Computed values

[r²SCAN + T-matrix and Boltzmann transport] zincblende gallium arsenide, point defect F(As), charge state +2, off-center F, free-carrier scattering neglected, defect concentration 1×10²⁰ cm⁻³ (remark: this method missed its lab check on dopants that give free carriers; the defect's scattering is probably a little low): lattice thermal conductivity suppression (1 − κ_L/κ_L,0) at 300 K = 59 %, increase in thermal resistivity at 300 K = 34 m K/kW